DFT results

HISS run on Hf2PtSe4Te2, neutral Te-on-Se antisite (site 2 of 4) in a sheet, 27-atom host supercell (remark: doubtful) finished: valence band maximum below the vacuum level = 5.4 eV
r2SCAN run on BaSr2In (space group P4mm) finished: lattice parameter a = 4.239 Å, length of lattice vector c = 10.56 Å, D_calc = 3.740 g/cm^3, average distance from each atom to its closest neighbor = 3.719 Å, average distance d_avg from In to the 8 nearest atoms = 3.580 Å
r2SCAN run on PtCuAl4 (space group C2/m), neutral Al vacancy (next to 1 Cu and 3 Pt), 36-atom cell finished: mean outward displacement of first-shell atoms from the defect site = -0.017 Å, displacement d_max of the most displaced host atom = 0.057 Å
r²SCAN+D3(BJ) run on Hf2SSe5Ta (space group P3m1), neutral S-on-Se antisite (site 5 of 5), pure-element reservoirs, 36-atom supercell finished: formation energy E_f = -0.6 eV
HSE06 run on MgO3V(1 1 0) (space group Cmcm), 4.7 Å thick layer finished: valence band maximum below the vacuum level = 6.0 eV
TASK run on AuIr2Ta2 (space group P4/mbm), neutral Ir-on-Ta antisite, 30-atom host supercell finished: electronic density of states near the Fermi level (within about 0.4 eV) = 0.489 states/eV per atom
rVV10 run on F2O6P2Ti (space group P-3m1), two-dimensional structure, 2L finished: theoretical E_g^dir = 2.299 eV
PBEsol run on Ag2Pt4SSe7 (space group C2), dopants close together finished: electronic density of states near the Fermi level (within about 0.4 eV) = 0.448 states/eV per atom, pairwise interaction energy ΔE_int (positive = repulsive) = -0.028 eV